Simulation summary

With PBEsol, we obtain for S_Cl in rock salt potassium chloride (1 in 16) (remark: doubtful) a max. atomic spin moment ms of 0.751 Bohr magnetons.
With LDA, we obtain for neutral Sᵢ in lead(IV) sulfide (I4/mcm) (24-atom cell) a theoretical electronic gap between occupied and empty levels of 0.000 eV.
With PBE, we obtain for KNiP3O9 (R3) a max. atomic spin moment ms of 1.654 Bohr magnetons.
Calculations on Bi_Sn in GaHSnSr (P3m1) (1 in 9) with PBE (remark: doubtful) yield a M_tot per cell of 0.366 Bohr magnetons and a max. atomic spin moment ms of 0.005 Bohr magnetons.